Simulation summary

crystal	space group	system	method	remark	result
Al2 Cu1	I4/mcm	N_i–N_i defect pair, θ-phase structure, supercell of 96 sites, pair separation 4.37 Å, no shared host neighbors, 4 Al neighbors per N	r2SCAN meta-GGA	not checked against measurements	E_bind (> 0 attractive, < 0 repulsive) -0.056 eV
α-quartz GeO2	P3121	interstitial Mg	DD-RSH-CAM	a further charge may be stable; a lower state may be missing; this method missed its lab check	most positive stable charge state 2 e; minimum stable charge state 0.00 e
zinc-blende SiGe	F-43m	Hᵢ-Oᵢ, an ordered alloy, charge 0, spin 1/2, about Cs symmetry, nucleus: Si with 4 Ge at 2.40 Å, 5.98 Å from the atom with the most spin	HSE06 hybrid DFT	this charge is never the stable one	atomic spin population (Voronoi partitioning) 0.026 electrons; site-projected net spin of s character (PAW sphere) 0.003 electrons; net p-electron spin within the atom's projector augmented-wave sphere 0.008 electrons; d contribution to the site's PAW-sphere spin magnetisation 0.001 electrons
N(CH₃)₃ on Al/Co-terminated CoAl(110)	-	-	r2SCAN+rVV10//rev-vdW-DF2	the same calculation in rev-vdW-DF2 missed its lab check; the slab's lower magnetic state isn't used	adsorption energy ΔE_ads (exothermic negative) -0.97 eV; formation energy taking CH₄(g), NH₃(g) and H₂(g) as reference states 1.99 eV
dissociative electron capture by gaseous PbOF₂ to give PbOF⁻ and atomic fluorine	-	-	B2GP-PLYP-D3(BJ)//ωB97X-D3(BJ)	not checked against measurements	thermochemical onset at 0 K -0.86 eV
gaseous CrMe⁺	-	quintet, cation of: methylchromium	ωB97X-D3(BJ)	-	energy of zero-point vibrations 0.922 eV; lowest vibrational frequency in the harmonic approximation 514 cm^-1; highest harmonic frequency 3140 cm^-1
the gas-phase ion-pair formation e⁻ + Rh(OAc)3 → Rh(OAc)2⁺ + OAc⁻ + e⁻	-	-	ωB97M-V//ωB97X-D3(BJ)	not checked against measurements; a ground state's spin is unsure	thermochemical onset at 0 K 8.44 eV
dissociation of adsorbed CH₂OH into adsorbed HCHO and H on the Hf/N-terminated HfN(100) surface	-	-	harmonic transition-state theory on rev-vdW-DF2	this method missed its lab check on barriers; the program warned about an electronic state	log10 of the forward rate coefficient in s⁻¹ at 200 °C 6.7; log10 of the forward rate coefficient in s⁻¹ at 300 °C 7.6; log10 of the forward rate coefficient in s⁻¹ at 400 °C 8.3; log10 of the backward rate constant in site⁻¹ s⁻¹ at 300 °C and unit coverages -0.7